DFT results

Within DFT-r2SCAN, the yttrium magnesium indium germanide YMgInGe₂ (P3m1, no. 156) is found to have a resistivity–mean free path product along the worst axis of 134 ×10⁻¹⁶ Ω m².
Within r2SCAN+rVV10, In₃Ga₂Bi₄ intermetallic (C2/m, no. 12) is found to have a bismuth 6s occupation number per atom of 1.7, a band center ε_6s − E_F of occupied Bi states of -10.72 eV, a bismuth 6p occupation number per atom of 3.1 and a band center ε_6p − E_F of occupied Bi states of -2.80 eV.